First-principles data

formula; space group; method; theoretical direct gap E_g^dir [eV]; theoretical band gap with SOC [eV]; theoretical lowest direct energy gap with spin–orbit effects [eV]
Ba5GeBi2; Pnma; HSE06; 0.81; 0.53; 0.53